First-principles data

[BLYP] CaLa₂Ir (R3̄m) (remark: doubtful: it includes the strain energy of another functional's geometry): E_form = -0.52 eV per atom
[hybrid DFT (HSE06)] HfIr₂Cu (P4/mmm): E_form = -0.65 eV per atom
[PET-OMat-S (machine-learned potential)] LaZn₅P (P4/mmm): E_form = -0.06 eV per atom
[PET-MAD-S 1.6 (machine-learned potential)] Ga6AlSb7 (R3m): E_form = -0.24 eV per atom
[DFT (r2SCAN)] Ca₃Mg₃La₄ (P2/m) (remark: doubtful): E_form = -0.03 eV per atom
[DFT (LDA)] Cd3MgS3Se (R3m): E_form = -0.83 eV per atom
[optB86b-vdW] NbNiSi (P6̄2m): E_form = -0.65 eV per atom
[DFT (PBEsol)] RbNaMgSe₂ (I4̄m2): E_form = -1.12 eV per atom
[MACE-MPA-0 (machine-learned potential)] SrYSi (P4/nmm): E_form = -0.43 eV per atom
[DFT (PBEsol)] Zr2RuZn (P4/mmm): E_form = -0.44 eV per atom
[r²SCAN+rVV10] MgPb2SnS4 (P2/m): E_form = -0.87 eV per atom
[DFT (PBEsol)] Ru₂C (Pnnm): E_form = 0.28 eV per atom
[r²SCAN+rVV10] LuScSe2 (P4/mmm): E_form = -1.83 eV per atom
[hybrid DFT (HSE06)] V₃P (Pm3̄n): E_form = -0.82 eV per atom
[r²SCAN-L] BaVF6 (R-3m): E_form = -3.48 eV per atom
[PET-OMat-S (machine-learned potential)] MgScInZn (Pmmm): E_form = -0.30 eV per atom